When Cu5NiRh4 (space group P3m1, No. 156) is calculated with r²SCAN, the density of states within about 0.2 eV of the Fermi level is 0.826 states/eV per atom, the spin polarisation near the Fermi level is -17.21 % and the largest spin moment on one atom is 0.825 μB.
We ran SevenNet-0 (machine-learned potential) on Ni2Co7Y3 (space group R-3m, No. 166) and found that its bulk modulus is 123 GPa.
When AgNiF4 (space group Cmmm, No. 65) is calculated with PBEsol, the density of states within about 0.2 eV of the Fermi level is 0.399 states/eV per atom, the spin polarisation near the Fermi level is 37.23 %, the shear modulus (Hill average) is 16.38 GPa, the Young's modulus (Hill average) is 46.26 GPa, the largest spin moment on one atom is 1.018 μB and the Poisson's ratio (Hill average) is 0.412.
When ordered Mg0.5Zn0.5Se (space group R3m, No. 160) (+0.8% biaxial strain in the (10-10) plane) is calculated with GW (G0W0 from PBEsol), the computed band gap is 2.62 eV.
When In3AsSb2 (space group Cm) is calculated with r²SCAN, the computed band gap is 0.00 eV.
We ran r²SCAN on magnesium scandium selenide (space group I-4, No. 82) and found that its volume is 29.7 Å³ per atom.
We ran HSE06 on FeCSi (space group C2/m, No. 12) (spins ferromagnetic) and found that its magnetic moment is 0.30 μB per atom.
We ran r²SCAN on a 2D slab of ordered Sb2S0.5Se0.5Te2 (+2% uniaxial strain along a shortest lattice vector, other dimensions held) and found that its hole mass (harmonic mean over directions) is 0.305 m_e, its energy relative to the unstrained cell is 2.384 meV/atom and its uniaxial stress, positive in tension is 1.253 N/m.
We ran r²SCAN on VAu4 (space group C2/m) (+2% biaxial strain in the (100) plane) and found that its longest distance from V to its first shell of neighbours is 2.917 Å and its strain normal to the (100) plane is -2.569 %.
When ordered Zr2In0.5Ga0.5C (space group R-3m, No. 166) is calculated with r2SCAN+SOC (remark: doubtful: it includes the strain energy of another functional's geometry), the formation energy is -0.85 eV per atom.
We ran r²SCAN on Hf2CSe (space group P6_3/mmc, No. 194) (+2.4% biaxial strain in the (0001) plane, other dimensions held) and found that its mean distance to the nearest neighbour is 2.452 Å, its shortest distance from Se to its first shell of neighbours is 2.806 Å and its longest distance from Se to its first shell of neighbours is 2.806 Å.
We ran optPBE-vdW on infinite-layer NiLaO2 and found that its density of states within about 0.2 eV of the Fermi level is 0.320 states/eV per atom, its mean Fermi velocity is 4.611 10⁵ m/s, its spin polarisation near the Fermi level is -12.60 % and its largest spin moment on one atom is 0.139 μB.
We ran HISS on Kr (space group Im-3m) (at 1 GPa) and found that its computed smallest direct gap is 9.387 eV. In experiments on Kr (solid, Fm-3m) at ambient pressure, the band gap is 11.7 eV (from Wannier series limit, n=2 and 3 lines, optical exciton series).
We ran r²SCAN on RuCoPtPd (space group Pmmm) (remark: doubtful: it includes the strain energy of another functional's geometry) and found that its formation energy is 0.10 eV per atom.
We ran PBEsol on Sr4Cd5La (space group P4/mmm) (remark: without LO-TO splitting) and found that its highest zone-center phonon is 112 cm⁻¹.
When YTe (space group P63/mmc) is calculated with r²SCAN, the computed band gap is 0.00 eV. Experiment gives YTe (Fm-3m) a band gap of 0 eV (a metal, no gap).
We ran r²SCAN on HoNaO2 (space group R-3m, No. 166) and found that its volume is 13.7 Å³ per atom.
We ran r²SCAN on ordered MgGe0.5Si0.5O3 (space group Cc, No. 9) (-2.4% uniaxial strain along [001]) and found that its volume is 10.3 Å³ per atom.
We ran mBEEF on Y6O6TeS2 (space group P-31m) and found that its computed smallest direct gap is 2.909 eV.
When KGeBi (space group P63mc) is calculated with r²SCAN, the density is 5.198 g/cm³, the mean distance to the nearest neighbour is 3.028 Å, the lattice constant a is 4.271 Å, the lattice constant c is 12.97 Å and the mean distance from the K site to its 13 nearest neighbours is 3.902 Å.
We ran PBEsol on Ta7V (space group Pmmm) (+0.8% biaxial strain in the (100) plane) and found that its density of states within about 0.2 eV of the Fermi level is 1.407 states/eV per atom, its energy relative to the unstrained cell is 1.402 meV/atom and its mean in-plane stress, positive in tension is 1.867 GPa.
We ran LDA on BiCN2F (space group Cmcm, No. 63) (remark: doubtful: it includes the strain energy of another functional's geometry) and found that its formation energy is -0.65 eV per atom.
We ran PBEsol on LiRu2Nb (space group Fm-3m, No. 225) (on the lattice of NbRu2Zn) and found that its elastic constant C44 is 60.50 GPa, its Poisson's ratio (Hill average) is 0.338, its longitudinal speed of sound in a polycrystal is 5.346 km/s, its transverse speed of sound in a polycrystal is 2.648 km/s and its elastic Debye temperature is 364.8 K.
When Pd2CoTa3Ge3 (space group Amm2, No. 38) is calculated with MACE-MPA-0 (machine-learned potential), the lowest optical phonon at the zone centre (negative if imaginary) is 59.06 cm⁻¹.
When YSbS (space group P4/nmm, No. 129) is calculated with PBEsol, the density of states within about 0.4 eV of the Fermi level is 0.099 states/eV per atom, the shear modulus (Hill average) is 46.47 GPa, the Young's modulus (Hill average) is 116.9 GPa, the highest zone-centre vibration of the computed cell is 282.0 cm⁻¹, the Poisson's ratio (Hill average) is 0.258 and the longitudinal speed of sound in a polycrystal is 4.943 km/s.
When Al3Pt2Co3 (space group R-3m, No. 166) is calculated with r²SCAN, the computed band gap is 0.00 eV.
We ran LDA on Mg3TaAu4 (space group P4/mmm) (on the lattice of Mg3HfAu4) and found that its density of states within about 0.2 eV of the Fermi level is 0.424 states/eV per atom.
We ran PBEsol on Ga4PBi3 (space group P-43m, No. 215) and found that its reflectance at 589 nm is 43.12 %, its refractive index at 589 nm is 3.904, its extinction coefficient at 589 nm is 1.846, its refractive index at 193 nm is 0.757 and its extinction coefficient at 193 nm is 2.125.
We ran MACE-MPA-0 (machine-learned potential) on Ir2ScHf (space group P4_2/mmc, No. 131) and found that its volume is 17.3 Å³ per atom.
We ran vdW-DF2 on PbCoMn2 (space group F-43m, No. 216) and found that its density of states within about 0.2 eV of the Fermi level is 1.163 states/eV per atom, its mean Fermi velocity is 2.200 10⁵ m/s, its spin polarisation near the Fermi level is -54.81 % and its largest spin moment on one atom is 3.493 μB.
We ran LDA on C34H30N4S2 (space group P-1, No. 2) and found that its computed band gap is 0.22 eV.
We ran PBEsol on Ga3In3PSb5 (space group Pmm2, No. 25) and found that its volume is 23.7 Å³ per atom.